We ran PBEsol on Ru2Ni (space group No. 164) and found that its elastic constant C13 is 141.1 GPa, its elastic constant C33 is 549.9 GPa, its elastic constant C44 is 121.3 GPa, its direction-averaged Drude plasma frequency is 7.427 eV, its Drude plasma frequency for light polarized in the basal plane is 8.022 eV and its c-axis unscreened plasma energy is 6.064 eV. We ran r2SCAN on Ta2Ru (space group No. 139) and found that its elastic constant C13 is 183.6 GPa, its elastic constant C33 is 356.9 GPa, its elastic constant C44 is 112.8 GPa, its ν_VRH is 0.351, its speed of sound (longitudinal, polycrystalline) is 4.837 km s⁻¹ and its vt (polycrystal) is 2.320 km s⁻¹. When FeIrSi2 (space group P4/mmm) is calculated with HSE06, the elastic constant C13 is 211.2 GPa, the elastic constant C33 is 415.7 GPa, the elastic constant C44 is 53.03 GPa, the ν_VRH is 0.362, the speed of sound (longitudinal, polycrystalline) is 5.940 km s⁻¹ and the vt (polycrystal) is 2.764 km s⁻¹. We ran rVV10 on AlSiTe (space group No. 166) and found that its elastic constant C13 is 12.28 GPa, its elastic constant C33 is 46.82 GPa, its elastic constant C44 is 11.86 GPa and its ν_VRH is 0.245. When AuFe2Zn (space group No. 123) is calculated with HSE06, the elastic constant C13 is 83.02 GPa, the elastic constant C33 is 182.4 GPa, the elastic constant C44 is 65.75 GPa, the largest atomic spin magnetic moment is 3.303 Bohr magnetons, the ν_VRH is 0.307 and the speed of sound (longitudinal, polycrystalline) is 4.328 km s⁻¹. We ran PBEsol on HfZrMoPt (space group P4mm) and found that its elastic constant C13 is 123.2 GPa, its elastic constant C33 is 291.9 GPa, its elastic constant C44 is 56.26 GPa, its direction-averaged Drude plasma frequency is 4.618 eV, its Drude plasma frequency for light polarized in the basal plane is 4.816 eV and its c-axis unscreened plasma energy is 4.192 eV. When Al5P4As (space group No. 119) is calculated with PBEsol, the elastic constant C13 is 63.82 GPa, the elastic constant C33 is 122.9 GPa, the elastic constant C44 is 57.64 GPa, the ν_VRH is 0.275, the Vickers hardness predicted by an empirical model is 6.709 GPa and the speed of sound (longitudinal, polycrystalline) is 7.353 km s⁻¹. When MgHgZn2S4 (space group No. 160) is calculated with PBEsol, the elastic constant C13 is 45.66 GPa, the elastic constant C33 is 119.6 GPa, the elastic constant C44 is 19.99 GPa, the ν_VRH is 0.344, the speed of sound (longitudinal, polycrystalline) is 4.564 km s⁻¹ and the vt (polycrystal) is 2.225 km s⁻¹. We ran PBEsol on Nb2Mn (space group No. 139) and found that its elastic constant C13 is 158.4 GPa, its elastic constant C33 is 308.2 GPa, its elastic constant C44 is 63.13 GPa, its ν_VRH is 0.356, its speed of sound (longitudinal, polycrystalline) is 5.928 km s⁻¹ and its vt (polycrystal) is 2.802 km s⁻¹. When AuGaS2 (space group No. 166) is calculated with r2SCAN, the elastic constant C13 is 51.79 GPa, the elastic constant C33 is 326.4 GPa, the elastic constant C44 is 10.18 GPa and the ν_VRH is 0.360. We ran PBEsol on Mn4CP (space group No. 97) and found that its elastic constant C13 is 245.4 GPa, its elastic constant C33 is 364.4 GPa, its elastic constant C44 is 108.5 GPa, its largest atomic spin magnetic moment is 0.695 Bohr magnetons, its ν_VRH is 0.367 and its speed of sound (longitudinal, polycrystalline) is 7.306 km s⁻¹. We ran PBEsol+D3(BJ) on BaMgTe2 (space group No. 160) and found that its elastic constant C13 is 29.37 GPa, its elastic constant C33 is 95.18 GPa, its elastic constant C44 is 30.20 GPa, its ν_VRH is 0.281, its speed of sound (longitudinal, polycrystalline) is 3.714 km s⁻¹ and its vt (polycrystal) is 2.051 km s⁻¹. When Li4HfS4 (space group I-42m) is calculated with HSE12s, the elastic constant C13 is 16.27 GPa, the elastic constant C33 is 32.67 GPa, the elastic constant C44 is 13.08 GPa, the ν_VRH is 0.257, the speed of sound (longitudinal, polycrystalline) is 4.054 km s⁻¹ and the vt (polycrystal) is 2.319 km s⁻¹. When Ta2Fe3Ni (space group No. 166) is calculated with PBEsol, the elastic constant C13 is 149.0 GPa, the elastic constant C33 is 414.8 GPa, the elastic constant C44 is 118.3 GPa, the largest atomic spin magnetic moment is 1.205 Bohr magnetons, the ν_VRH is 0.280 and the speed of sound (longitudinal, polycrystalline) is 5.721 km s⁻¹. When LaScS2 (space group No. 123) is calculated with HISS, the elastic constant C13 is 30.38 GPa, the elastic constant C33 is 223.8 GPa, the elastic constant C44 is 21.91 GPa, the ν_VRH is 0.310, the speed of sound (longitudinal, polycrystalline) is 5.632 km s⁻¹ and the vt (polycrystal) is 2.955 km s⁻¹. When ZnGa4P4S (space group R3m) is calculated with PBEsol, the elastic constant C13 is 40.66 GPa, the elastic constant C33 is 166.9 GPa, the elastic constant C44 is 42.72 GPa, the ν_VRH is 0.253, the speed of sound (longitudinal, polycrystalline) is 5.974 km s⁻¹ and the vt (polycrystal) is 3.434 km s⁻¹. When Ga5P4Sb (space group I-4) is calculated with PBEsol, the elastic constant C13 is 53.98 GPa, the elastic constant C33 is 121.6 GPa, the elastic constant C44 is 60.26 GPa, the ν_VRH is 0.242, the Vickers hardness predicted by an empirical model is 7.197 GPa and the speed of sound (longitudinal, polycrystalline) is 5.525 km s⁻¹. When InGa4AlN6 (space group P3m1) is calculated with PBEsol, the elastic constant C13 is 93.62 GPa, the elastic constant C33 is 364.8 GPa, the elastic constant C44 is 77.21 GPa, the ν_VRH is 0.276, the Vickers hardness predicted by an empirical model is 14.17 GPa and the speed of sound (longitudinal, polycrystalline) is 7.173 km s⁻¹. When BaZn2Ni (space group No. 160) is calculated with PBEsol, the elastic constant C13 is 22.21 GPa, the elastic constant C33 is 80.18 GPa, the elastic constant C44 is 6.77 GPa, the direction-averaged Drude plasma frequency is 4.701 eV, the Drude plasma frequency for light polarized in the basal plane is 5.253 eV and the c-axis unscreened plasma energy is 3.335 eV. We ran PBEsol on VNi2Zn (space group No. 123) and found that its elastic constant C13 is 158.1 GPa, its elastic constant C33 is 275.3 GPa, its elastic constant C44 is 130.6 GPa, its ν_VRH is 0.303, its speed of sound (longitudinal, polycrystalline) is 6.113 km s⁻¹ and its vt (polycrystal) is 3.252 km s⁻¹. We ran LDA on NaBiF4 (space group No. 123) and found that its elastic constant C13 is 40.51 GPa, its elastic constant C33 is 108.5 GPa, its elastic constant C44 is 18.41 GPa, its ν_VRH is 0.322, its speed of sound (longitudinal, polycrystalline) is 4.260 km s⁻¹ and its vt (polycrystal) is 2.183 km s⁻¹. When Sc2TeSe (space group No. 187) is calculated with LDA, the elastic constant C13 is 74.17 GPa, the elastic constant C33 is 149.5 GPa, the elastic constant C44 is 79.82 GPa, the ν_VRH is 0.256, the speed of sound (longitudinal, polycrystalline) is 5.170 km s⁻¹ and the vt (polycrystal) is 2.962 km s⁻¹. When SrSbBiO6 (space group P312) is calculated with PBEsol, the elastic constant C13 is 49.78 GPa, the elastic constant C33 is 90.12 GPa, the elastic constant C44 is 38.18 GPa, the ν_VRH is 0.296, the speed of sound (longitudinal, polycrystalline) is 4.804 km s⁻¹ and the vt (polycrystal) is 2.585 km s⁻¹. When Pt2RhCu3 (space group P4/mmm) is calculated with PBEsol, the elastic constant C13 is 199.8 GPa, the elastic constant C33 is 239.2 GPa, the elastic constant C44 is 106.6 GPa, the largest atomic spin magnetic moment is 0.490 Bohr magnetons, the direction-averaged Drude plasma frequency is 5.942 eV and the Drude plasma frequency for light polarized in the basal plane is 6.425 eV.